{"formula": "SiOCH model surface of methylated a-SiO2 (2.8 Si-CH3/nm², 1.4 OH/nm²)", "case": "reaction [C4H12NSi]* + Ru(tmm)(CO)3 → [C4H12NSi]Ru(tmm)(CO)2* + CO (Ru(tmm)(CO)3 = tricarbonyl(trimethylenemethane)ruthenium) at a full inhibitor layer of bis(dimethylamino)dimethylsilane (bound by SiMe2(NMe2)2 + H* → SiC4H12N* + C2H7N; 0.7 per nm²), 1.45 nm² cell", "xc": "ωB97M-V//r2SCAN+rVV10", "remark": "not checked against measurements; an unconfirmed saddle; one patch of a glass that a learned potential made; the slab may have a lower form", "TS energy relative to separated reactants [eV]": 1.23, "energy barrier with respect to the adsorbed state [eV]": 1.85}